PBE+D3(BJ) predicts that BeBrCl (space group Pbam) has an electron effective mass of 0.47 m_e.
PET-OMat-S (machine-learned potential) predicts that Hf₃AlN (space group Cmcm) has a volume of 16.8 Å³/atom.
PBE+D3(BJ) gives Hf2S3Se (space group P3m1) (+1.12% shear strain between [0001] and [11-20]) (remark: doubtful) an electron effective mass of 0.57 m_e.
DFT (PBE) predicts that rock-salt LiCl has a bulk modulus of 32 GPa. When it is measured, the bulk modulus is 31.5 GPa (NaCl type).
DFT (PBEsol) gives B₄AlNP₄ (space group R3m) a hole mass (harmonic mean over directions) of 0.415 m_e.
rev-vdW-DF2 gives GeBi₄Te₇ (space group P-3m1) (ε_[0001] = -1.5%, uniaxial) a volume of 33.1 Å³/atom.
HSE06@PBE gives Ga₃NSe₃ (space group P-62m) (at 3 GPa) a calculated band gap of 1.10 eV.
DFT (PBEsol) predicts that Zr₃Nb₃SnSb (space group R3) has a volume of 19.7 Å³/atom.